According to r2SCAN, tungsten on the indium site near the interface of a-Al2O3 on a-In3GaZn2O8 (d_int = 6.5 Å (in a-In3GaZn2O8, from interface #1)) (remark: one site in one model; shallow levels aren't counted) has an only stable charge state within the gap of amorphous In3GaZn2O8 of 3 e.
According to r2SCAN, an O vacancy with added F near the interface of amorphous HfO2 on amorphous In3GaZn2O8 (0.1 Å into the amorphous HfO2 from interface 1) (remark: one site in one model; shallow levels aren't counted) has an only stable charge state within the gap of amorphous In3GaZn2O8 of 1 e.